a Si dangling bond (backed by two Si and one Ge) with Sb in place of the Si near the interface of SiO2 on Si0.5Ge0.5(001) strained to Si, 0.8 Å into the Si0.5Ge0.5 from interface 2
functional: DFT-HSE06
remark: one site in one model; not checked against measurements
passivation reaction energy (negative if exothermic) exchanging atoms with rhombohedral Sb and Si (Fermi level at mid-gap of Si0.5Ge0.5): -1.06 eV